{"formula": "isolated Cu⁰–Xe⁰ atom pair", "case": "lowest electronic state found, head-on collision, by centre-of-mass energy", "xc": "scalar-relativistic LDA", "remark": "not checked against measurements", "distance of closest approach (at 1000 eV) [Å]": 0.639, "distance of closest approach (at 3000 eV) [Å]": 0.4574}
{"formula": "isolated Sr⁰–Tl⁰ atom pair", "case": "lowest electronic state found, head-on collision, by centre-of-mass energy", "xc": "scalar-relativistic PBE0", "remark": "not checked against measurements; lacks spin-orbit coupling, which matters here", "distance of closest approach (at 1 eV) [Å]": 2.487, "distance of closest approach (at 3 eV) [Å]": 2.234, "distance of closest approach (at 10 eV) [Å]": 1.900, "distance of closest approach (at 30 eV) [Å]": 1.578, "distance of closest approach (at 100 eV) [Å]": 1.245}
{"formula": "pair of neutral Ne atoms in vacuum", "case": "lowest electronic state found, head-on collision, by centre-of-mass energy", "xc": "scalar-relativistic CCSD(T)", "remark": "the same calculation in r2SCAN missed its lab check on noble gases' repulsion below 80 eV", "distance of closest approach (at 1 eV) [Å]": 1.783, "distance of closest approach (at 3 eV) [Å]": 1.548, "distance of closest approach (at 10 eV) [Å]": 1.289, "distance of closest approach (at 30 eV) [Å]": 1.047, "distance of closest approach (at 100 eV) [Å]": 0.690, "distance of closest approach (at 300 eV) [Å]": 0.4826}
{"formula": "isolated Be⁰–Tl⁰ atom pair", "case": "lowest electronic state found, head-on collision, by centre-of-mass energy", "xc": "scalar-relativistic LDA", "remark": "not checked against measurements", "distance of closest approach (at 1000 eV) [Å]": 0.4029, "distance of closest approach (at 3000 eV) [Å]": 0.2577}
{"formula": "isolated Ca⁰–Co⁰ atom pair", "case": "lowest electronic state found, head-on collision, by centre-of-mass energy", "xc": "scalar-relativistic CCSD(T)", "remark": "not checked against measurements", "distance of closest approach (at 10 eV) [Å]": 1.346, "distance of closest approach (at 30 eV) [Å]": 1.138, "distance of closest approach (at 100 eV) [Å]": 0.895, "distance of closest approach (at 300 eV) [Å]": 0.694, "distance of closest approach (at 1000 eV) [Å]": 0.503, "distance of closest approach (at 3000 eV) [Å]": 0.3361}
{"formula": "an isolated pair of neutral S and Ti atoms", "case": "lowest electronic state found, head-on collision, by centre-of-mass energy", "xc": "scalar-relativistic Hartree-Fock", "remark": "not checked against measurements", "distance of closest approach (at 1000 eV) [Å]": 0.4577, "distance of closest approach (at 3000 eV) [Å]": 0.299}
{"formula": "an isolated pair of neutral Al and I atoms", "case": "lowest electronic state found, head-on collision, by centre-of-mass energy", "xc": "scalar-relativistic ωB97M-V", "remark": "not checked against measurements", "distance of closest approach (at 1000 eV) [Å]": 0.549, "distance of closest approach (at 3000 eV) [Å]": 0.3683}
{"formula": "isolated He⁰–Ta⁰ atom pair", "case": "lowest electronic state found, head-on collision, by centre-of-mass energy", "xc": "scalar-relativistic PBE0", "remark": "not checked against measurements", "distance of closest approach (at 300 eV) [Å]": 0.4695, "distance of closest approach (at 1000 eV) [Å]": 0.2962, "distance of closest approach (at 3000 eV) [Å]": 0.1823}